Calculated properties

Q: What does scalar-relativistic r2SCAN give for the phosphorus–bismuth neutral-atom pair in isolation (lowest-lying state found, rV(r)/(Z_1Z_2) in atomic units) (remark: not checked against measurements)?
A: The φ(r = 0.3 Å) is 0.124, the φ(r = 0.35 Å) is 0.0976, the φ(r = 0.4 Å) is 0.0780, the φ(r = 0.45 Å) is 0.0627, the φ(r = 0.5 Å) is 0.0510 and the φ(r = 0.6 Å) is 0.0350.

Q: What does scalar-relativistic r2SCAN give for an isolated pair of neutral Ca and Tc atoms (lowest electronic state found, the interaction energy over the bare nuclei's repulsion) (remark: not checked against measurements; r2SCAN's free Tc atom has a configuration that isn't the lowest in CCSD(T))?
A: The φ(r = 0.9 Å) is 0.0133, the φ(r = 1 Å) is 0.00911, the φ(r = 1.1 Å) is 0.00631, the φ(r = 1.2 Å) is 0.00435, the φ(r = 1.3 Å) is 0.00291 and the φ(r = 1.4 Å) is 0.00188.

Q: What does scalar-relativistic r2SCAN give for the magnesium–silicon neutral-atom pair in isolation (lowest-lying state found, rV(r)/(Z_1Z_2) in atomic units) (remark: not checked against measurements)?
A: The φ(r = 0.35 Å) is 0.161, the φ(r = 0.4 Å) is 0.134, the φ(r = 0.45 Å) is 0.115, the φ(r = 0.5 Å) is 0.101, the φ(r = 0.6 Å) is 0.0715 and the φ(r = 0.7 Å) is 0.0489.

Task: estimate the scalar-relativistic r2SCAN result for the phosphorus–strontium neutral-atom pair in isolation (lowest-lying state found, rV(r)/(Z_1Z_2) in atomic units) (remark: not checked against measurements).
Answer: φ(r = 0.2 Å) 0.258, φ(r = 0.25 Å) 0.198, φ(r = 0.3 Å) 0.155, φ(r = 0.35 Å) 0.124, φ(r = 0.4 Å) 0.102 and φ(r = 0.45 Å) 0.0851

Task: estimate the scalar-relativistic r2SCAN result for an isolated pair of neutral Sr and Sb atoms (lowest electronic state found, the interaction energy over the bare nuclei's repulsion) (remark: not checked against measurements).
Answer: φ(r = 2.2 Å) 0.000148, φ(r = 2.4 Å) 1.51e-05, φ(r = 2.6 Å) -7.04e-05 and φ(r = 2.8 Å) -0.000123

Q: What does scalar-relativistic r2SCAN give for the potassium–iron neutral-atom pair in isolation (lowest-lying state found, rV(r)/(Z_1Z_2) in atomic units) (remark: not checked against measurements)?
A: The φ(r = 1.1 Å) is 0.00657, the φ(r = 1.2 Å) is 0.00461, the φ(r = 1.3 Å) is 0.00320, the φ(r = 1.4 Å) is 0.00222, the φ(r = 1.5 Å) is 0.00155 and the φ(r = 1.6 Å) is 0.00113.

Q: What does scalar-relativistic r2SCAN give for an isolated pair of neutral Pd and Sn atoms (lowest electronic state found, the interaction energy over the bare nuclei's repulsion) (remark: not checked against measurements)?
A: The φ(r = 0.8 Å) is 0.0154, the φ(r = 0.9 Å) is 0.0108, the φ(r = 1 Å) is 0.00775, the φ(r = 1.1 Å) is 0.00555, the φ(r = 1.2 Å) is 0.00392 and the φ(r = 1.3 Å) is 0.00271.

Task: estimate the scalar-relativistic r2SCAN result for the beryllium–strontium neutral-atom pair in isolation (lowest-lying state found, rV(r)/(Z_1Z_2) in atomic units) (remark: not checked against measurements).
Answer: φ(r = 1.4 Å) 0.00630, φ(r = 1.5 Å) 0.00500, φ(r = 1.6 Å) 0.00404, φ(r = 1.8 Å) 0.00271, φ(r = 2 Å) 0.00181 and φ(r = 2.2 Å) 0.00124

Task: estimate the scalar-relativistic r2SCAN result for the argon–chromium neutral-atom pair in isolation (lowest-lying state found, rV(r)/(Z_1Z_2) in atomic units) (remark: not checked against measurements).
Answer: φ(r = 0.2 Å) 0.267, φ(r = 0.25 Å) 0.211, φ(r = 0.3 Å) 0.166, φ(r = 0.35 Å) 0.132, φ(r = 0.4 Å) 0.106 and φ(r = 0.45 Å) 0.0857

Q: What does scalar-relativistic r2SCAN give for the chlorine–rhodium neutral-atom pair in isolation (lowest-lying state found, rV(r)/(Z_1Z_2) in atomic units) (remark: not checked against measurements)?
A: The φ(r = 1.2 Å) is 0.00422, the φ(r = 1.3 Å) is 0.00274, the φ(r = 1.4 Å) is 0.00169, the φ(r = 1.5 Å) is 0.000939, the φ(r = 1.6 Å) is 0.000397 and the φ(r = 1.8 Å) is -0.000256.

Q: What does scalar-relativistic r2SCAN give for the silicon–krypton neutral-atom pair in isolation (lowest-lying state found, rV(r)/(Z_1Z_2) in atomic units) (remark: not checked against measurements)?
A: The φ(r = 1.1 Å) is 0.0111, the φ(r = 1.2 Å) is 0.00830, the φ(r = 1.3 Å) is 0.00610, the φ(r = 1.4 Å) is 0.00444, the φ(r = 1.5 Å) is 0.00320 and the φ(r = 1.6 Å) is 0.00230.

Q: What does scalar-relativistic r2SCAN give for the beryllium–palladium neutral-atom pair in isolation (lowest-lying state found, rV(r)/(Z_1Z_2) in atomic units) (remark: not checked against measurements)?
A: The φ(r = 0.9 Å) is 0.0164, the φ(r = 1 Å) is 0.0105, the φ(r = 1.1 Å) is 0.00649, the φ(r = 1.2 Å) is 0.00373, the φ(r = 1.3 Å) is 0.00181 and the φ(r = 1.4 Å) is 0.000460.